Calculated properties

[HSE06 on r2SCAN geometries] heavily vanadium-doped silicon (Fd-3m, 3.12% of sites substituted, 1.5×10²¹ cm⁻³), periodic charge-neutral doping, pristine r2SCAN lattice constants, SOC not included (remark: not checked against measurements; its carriers are neither clearly free nor bound; the valence band edge is ill-defined): mean energy of the lowest V d minority-channel level in the conduction band above the VB edge = 2.46 eV, bottom of the lowest V d level in the minority-spin channel of the conduction band, relative to the valence band maximum = 2.42 eV, top of the lowest spin-minority V d-derived band in the CB, measured from the VBM = 2.49 eV, occupancy of the lowest V d level in the conduction band, minority spin = 0.0 %, V-projected weight of the lowest spin-minority V d state in the conduction band = 37 %